At the r2SCAN+D4 level, SbCNCl6 (Cm) shows a volume of 31.6 Å³/atom.

At the r2SCANh level, NaSrTaS4 (I-4) shows a volume of 26.7 Å³/atom.